Simulation summary

HSE06 gives a (010) slab of RaAg2SnS4 (radium silver tin sulfide) [I222] (3.6 Å thin film) a calculated energy band gap of 2.98 eV.
HSE06 gives the (010) surface of Y6P5As [C2/m] (11.9 Å film) a calculated energy band gap of 0.00 eV.
r2SCAN gives a (010) slab of ordered LiBr0.5I0.5 [Cm] (8.6 Å thin film) a calculated energy band gap of 5.21 eV.
WC gives Ni4ZnAl intermetallic [C2/m] a calculated energy band gap of 0.00 eV.